NiAl(100) slab with one Mg atom substituted at the Ni site 1.4 Å below its Al-terminated surface / rev-vdW-DF2 (remark: this method missed its lab check on pure metals) / segregation energy (from the like site 4.3 Å deep, negative if this site is favored): -0.23 eV
interstitial Cu near the a-Al2O3/a-InGaZnO4 interface, within amorphous InGaZnO4, 1.2 Å off interface 1, attached to 4 O in charge state q = +3, to 3 O in charge state q = +1 / DFT (r2SCAN) (remark: one site in one model; one charge is only metastable; the glass itself may hold the carrier; not converged with the cell's size) / transition level above valence band of amorphous InGaZnO4 (+3/+2): -0.26 eV
Ta((CH3)3CN)(HN(CH3)2)(NH) adsorbed on N-terminated ε-TaN(10-11) / rev-vdW-DF2 (remark: this method missed its lab check) / formation energy (against Ta(s), CH4(g), NH3(g) and H2(g)): -0.02 eV
β-silicon nitride, Si-Mg pair (Si_N–Mg_Si), 3-coordinate N site, mean N–Si bond length 1.74 Å, spin-only moments 1 μB (charge +2) and 0 μB (charge +1), charge +1 in a higher-lying local minimum / HISS (remark: it has rearranged away from the named sites; a lower electronic state was found; such barriers missed their lab check, and real ones can be far lower) / classical capture barrier from the configuration-coordinate curves (hole capture at charge +1): 2.19 eV / Marcus capture barrier (hole capture at charge +1): 1.93 eV
wurtzite AlN [P63mc], Ta on Al's site, charge +1, spin 1/2, about Cs symmetry, nucleus: Al with 4 N at 1.86 to 1.93 Å, 2.99 Å from the atom with the most spin, mean of 2 alike / hybrid DFT (HSE06) / quadrupole coupling eQVzz/h of ²⁷Al: 7.29 MHz / field-gradient asymmetry η: 0.69 / net spin on the atom (in its Voronoi cell): 0.009 electrons / net s spin on the atom (in its PAW sphere): 0.001 electrons / net d spin on the atom (in its PAW sphere): 0.002 electrons
monoclinic hafnia [P2_1/c, no. 14], interstitial Ag, charge 0, spin 1/2, about C1 symmetry, nucleus: Hf with 7 O at 2.09 to 2.32 Å and 1 Ag at 2.57 Å, 2.57 Å from the atom with the most spin / PBEsol on HSE06 geometries (remark: this charge is never the stable one) / net spin on the atom (in its Voronoi cell): 0.120 electrons
alpha-Al2O3 [R-3c], C on O's site next to F on O's site, charge 0, spin 1/2, about C1 symmetry, nucleus: Al with 4 O at 1.82 to 2.08 Å and 1 C at 1.97 Å, 1.97 Å from the atom with the most spin / r²SCAN on HSE06 geometries / quadrupole coupling eQVzz/h of ²⁷Al: -11.4 MHz / net spin on the atom (in its Voronoi cell): 0.039 electrons
a single Co adatom on Al(111) with Ga in a quarter of its top layer / DFT (PBEsol) (remark: the same calculation in r2SCAN+rVV10 missed its lab check on metal adatoms; the adatom is metastable, as it's lower once it enters or rearranges the surface; functionals disagree on its spin; the added element's arrangement is assumed) / adsorption energy from the free atom (negative if bound): -4.327 eV
Ta at the Σ3 (111)[1-10] symmetric tilt grain boundary in bcc W, substituting for W, 5.75 solute atoms per nm² / DFT (r2SCAN) / shortest Ta-W distance: 2.88 Å / Bader charge of the Ta solute: 1.00 e / expansion normal to the boundary, relative to the clean one: 0.11 Å
Ta(110) with no preadsorbed species, band of the symmetric Ta-C stretch of CH bonded to two C and two Ta (the lower in wavenumber of 2 such; 2 modes per cell) at the reacting site after the step RuCp2 → Ru(C5H5)* + C5H5*, in-plane cell area of 1.2 nm² / r²SCAN+rVV10 (remark: the product may have lower forms) / mean length of the stretching bonds: 2.418 Å / Cartesian force constant between the bond's two atoms (along the bond): 3.1 eV/Å² / share of the named motion in the band: 57 %
Ru (ruthenium) [Fm-3m, no. 225], shear plane (111), shear direction [11-2], constant isotropic confining pressure 4 GPa, all other stresses relaxed, stress and strain zeroed after pressurization / DFT (PBEsol) / true shear stress (at 1.4% shear strain): 2.22 GPa / true shear stress (at 3.5% shear strain): 5.50 GPa / true shear stress (at 7% shear strain): 11.2 GPa
halite-structure MgO with 2 B on the Mg sublattice and 2 N on the O sublattice, 16 formula units per cell, lowest arrangement found, stress-free, space group Cc / HSE06 on r²SCAN+rVV10 geometries (remark: not checked against measurements; the rock-salt cell is probably only metastable) / calculated band gap: 5.6 eV
AlGaSb2 [P-4m2, no. 115], P-for-Al substitution, ordered alloy / hybrid DFT (HSE06) (remark: spin-orbit coupling matters here, and is left out) / transition level above valence band (+2/+1): 0.35 eV / transition level below conduction band (+2/+1): 0.74 eV / transition level above valence band (+1/0): 0.70 eV / transition level below conduction band (+1/0): 0.39 eV
solid Fe(C16H21N) (C16H21N has SMILES CCCCN(Cc1ccc[cH-]1)C[c-]1cccc1), molecular crystal, space group P21/c, 4 formula units per primitive cell / r²SCAN-D4//rev-vdW-DF2 (remark: the same calculation in rev-vdW-DF2 missed its lab check on differences between like compounds) / static sublimation energy (no vibrations): 102.8 kJ/mol / sublimation enthalpy at 298 K (estimated as the static energy minus 2RT): 97.9 kJ/mol / D4 dispersion part of the static sublimation energy: 66.2 kJ/mol
tetragonal STO [I4/mcm, no. 140], Mn-for-Ti substitution, charge 0, spin 3/2, about C1 symmetry, nucleus: O with 1 Mn at 1.94 Å, 1 Ti at 1.94 Å and 3 Sr at 2.67 to 2.78 Å, 1.94 Å from the atom with the most spin / r²SCAN on HSE06 geometries (remark: some of the distortion may be the host's own; its structure isn't quite that of the measured centre) / quadrupole coupling eQVzz/h of ¹⁷O: -3.71 MHz / net spin on the atom (in its Voronoi cell): 0.021 electrons
shorted FeCAP made of (111)-oriented Pca21 Hf0.5Zr0.5O2 and Ru(0001) electrodes, 6 cation planes thick, ordered alloy, hcp Ru strained to fit the film, abrupt single-domain model, polarization counted from cubic fluorite, with Mg in place of all the outermost cations and 1 O removed for each outermost cation at its top interface, polarized toward the top interface / r²SCAN+rVV10 (remark: not checked against measurements) / shift of the top interface's electron barrier from the stoichiometric interface's: 0.23 eV
stibnite (antimony sulfide), interstitial Li, dopant-favourable growth limit, μ_Li − μ_Li(elemental) = -2.11 eV / r²SCAN+rVV10 with HSE06 band edges (remark: a lower state may be missing; not checked against measurements) / formation energy with Fermi level at valence band top (charge +1): -0.61 eV / formation energy with Fermi level in mid gap: 0.30 eV
amorphous InGaZnO4 (cooled at 3 K/ps), Zn atom (bonded to 4 O; to 5 O without the defect; 2.20 Å from the defect) at an O vacancy holding two H (charge +2; as one H on metal and a hydroxyl; the missing O was bonded to 2 In and 2 Zn; nearest metals In at 2.1 Å, In at 2.1 Å, Zn at 2.2 Å, Zn at 2.5 Å and Ga at 3.4 Å) / DFT (r2SCAN) (remark: such values missed their lab check; a learned potential made the glass) / quadrupole coupling C_Q of ⁶⁷Zn: 29.1 MHz / field-gradient asymmetry η: 0.50
amorphous In-Ga-Zn-O (In:Ga:Zn = 3:1:1), In atom (bonded to 5 O; to 6 O without the defect; 2.23 Å from the defect) at an O vacancy (charge +2; the missing O was bonded to 3 In and 1 Zn; nearest metals In at 2.2 Å, In at 2.4 Å, Zn at 2.7 Å, In at 2.7 Å and Zn at 2.9 Å) / LAK on r²SCAN geometries (remark: such values missed their lab check, which had only other elements; a learned potential made the glass) / quadrupole coupling C_Q of ¹¹⁵In: 212 MHz
c-indium(III) oxide, vacancy-Zn pair (V_In–Zn_In), first In site 6-coordinate by O, mean 2.18 Å, second In site 6-coordinate by O, mean 2.19 Å, spin-only moments 2 μB (charge 0) and 1 μB (charge -1) / HISS (remark: this method missed its lab check) / transition level above valence band (0/-1): 2.07 eV / transition level below conduction band (0/-1): 1.47 eV
VN [P-6m2], dissolved Mo, rich limits set by the pure elements or spontaneous vacancies, ignoring other compounds / DFT (r2SCAN) (remark: this method missed its lab check) / equilibrium activation energy of diffusion by V vacancies, from its most stable site (V-rich): 7.43 eV / equilibrium activation energy of diffusion by V vacancies, from its most stable site (N-rich): 4.72 eV
GeS2 in the amorphous state, reaction S-S + H2 → S-H + H-S of one molecule with one S-S bond, at one 2.06 Å bond picked for a low transition state, for a low product and as typical, with the attacked S bonded to 1 S and 1 Ge, and the leaving S to 1 S and 1 Ge at an angle of 101° to the bond / r²SCAN on r²SCAN+rVV10 geometries (remark: not checked against measurements; a learned potential made the glass) / energy of the molecule beside the bond before it reacts (relative to the free gas and the empty glass): -0.01 eV
amorphous In-Ga-Zn oxide (In:Ga:Zn = 1:3:6), Zn atom (bonded to 3 O and 1 H; to 4 O without the defect; 1.74 Å from the defect) at an O vacancy holding two H (charge 0; as two H on metals; the missing O was bonded to 4 Zn; nearest metals Zn at 1.8 Å, Zn at 2.1 Å, Zn at 2.4 Å, Zn at 2.8 Å and Ga at 3.4 Å) / DFT (r2SCAN) (remark: such values missed their lab check; a learned potential made the glass) / quadrupole coupling C_Q of ⁶⁷Zn: 24.5 MHz / field-gradient asymmetry η: 0.68
Ta2C (tantalum hemicarbide) [P-3m1, no. 164], vacancy-assisted Re migration, Ta-substitutional, in a pair with V_Ta, rich limits at Δμi = 0 or zero vacancy formation energy, whichever is reached first, without other compounds / optB86b-vdW on r²SCAN geometries (remark: the same calculation in r2SCAN missed its lab check; a structure wasn't relaxed in its final electronic state; diffusion in real samples may be far faster) / activation energy of diffusion with equilibrium vacancies (Ta-rich): 9.08 eV / activation energy of diffusion with equilibrium vacancies (C-rich): 8.08 eV
amorphous Ga-Zn oxide (Ga:Zn = 1:5), Zn atom (with a share of the trapped electrons; neighbours O at 1.94, 2.05 and 2.06 Å; nearest metal Zn at 2.52 Å; 2.62 Å from the defect) at interstitial H (charge -1; as a hydroxyl; nearest metals Ga at 2.2 Å, Ga at 2.5 Å, Zn at 2.6 Å, Zn at 2.6 Å and Zn at 2.9 Å) / r²SCAN ΔSCF (remark: not checked against measurements; a learned potential made the glass; it may ionize in a larger cell; metals trap two of the electrons, and in HSE06 such forms are almost never as stable as charge +1; without the cell's charged background, about 0.2 eV higher per unit of positive charge) / core-level Zn 2p binding-energy shift (relative to its element's mean in the defect-free film): -0.14 eV
N-covered Ag(111) at a coverage of 4.6 N atoms/nm², starting from the clean surface, surface area of 0.86 nm² per cell / r²SCAN+rVV10 (remark: a rebuilt layer, which a real surface needn't reach) / mean Bader charge before the modification (surface Ag bonded to 1 N of the added atoms): 0.00 e / mean Bader charge after the modification (surface Ag bonded to 1 N of the added atoms): 0.16 e / mean length of the intact back bonds to Ag before the modification (surface Ag bonded to 1 N of the added atoms): 2.880 Å / mean length of the intact back bonds to Ag after the modification (surface Ag bonded to 1 N of the added atoms): 2.926 Å
a-InZnO (In:Zn = 1:3), In atom (neighbours O at 2.08, 2.10, 2.17 and 2.27 Å; H at 1.81 Å; nearest metal Zn at 3.22 Å; 1.81 Å from the defect) at an O vacancy holding two H (charge +2; as one H on metal and a hydroxyl; the missing O was bonded to 1 In and 3 Zn; nearest metals In at 1.9 Å, Zn at 2.2 Å, Zn at 2.2 Å, Zn at 2.3 Å and In at 3.3 Å) / HSE06 on r²SCAN geometries (remark: such values missed their lab check, which had only other elements; a learned potential made the glass) / quadrupole coupling C_Q of ¹¹⁵In: -272 MHz / field-gradient asymmetry η: 0.12
Si(111), with one H on each top Si atom, etch step (*Si)3Si(OCH3) + H2O(g) → (*Si)2Si(OCH3)(OH) + *SiH (H2O breaking the Si-Si back bond), 1.15 nm² cell / HSE06-D3(BJ)//r²SCAN+rVV10 (remark: its k-points omit Γ, so the gap may be too wide) / calculated gap of the thin slab with its surface states (before the step): 1.84 eV / highest occupied level of the slab (before the step, relative to vacuum): -5.12 eV / lowest unoccupied level of the slab (before the step, relative to vacuum): -3.28 eV / calculated gap of the thin slab with its surface states (at the transition state): 1.65 eV / calculated gap of the thin slab with its surface states (with the products adsorbed): 1.91 eV
isolated Sc atom on substrate-free 1H-WSe2 single layer with a same-side Se vacancy pair on nearest-neighbour sites of the upper face, landing site when arriving from above / r²SCAN+rVV10 (remark: this method missed its lab check) / height above the sheet's mid-plane: 2.09 Å
atomic Cl on RuSi(110) (CsCl structure, Ru/Si termination) precovered with 12.3 F nm⁻², in-plane cell area 0.97 nm² / r²SCAN+rVV10//rev-vdW-DF2 (remark: the same calculation in rev-vdW-DF2 missed its lab check on clean surfaces; the surface itself rearranges; the layer rearranges into a lower form than its reference; the layer has a lower arrangement that the search missed; may include a further rebuilding of the surface) / adsorption energy (negative if bound): -2.91 eV
bare Ir(111), C atom (bonded to 3 H and Si; one of 2 alike) of intact adsorbed SiMe2Cl2, coverage 0.98 per nm² / PBEsol ΔSCF on r²SCAN+rVV10 geometries (remark: not checked against measurements; at best metastable, as a reacted form is lower) / core-level C 1s binding-energy shift (relative to C bonded to 3 H and Si in gaseous SiMe2Cl2, after adding the adsorbate-free surface's work function): -1.05 eV
reaction TiF4* + H* → TiF3* + HF* on Al-terminated γ-TiAl(110) precovered with 8.8 H per nm², in-plane cell area 1.37 nm² / harmonic transition-state theory on RPBE//rev-vdW-DF2 (remark: a lower path, on which other bonds change too, may exist; only an estimate, as no saddle converged; may be too fast, as any rise to the separated fragments isn't counted) / log10 of the forward rate constant in s⁻¹ (200 °C, per site at unit coverages): -11.7 / log10 of the forward rate constant in s⁻¹ (300 °C, per site at unit coverages): -7.2 / log10 of the forward rate constant in s⁻¹ (400 °C, per site at unit coverages): -4.1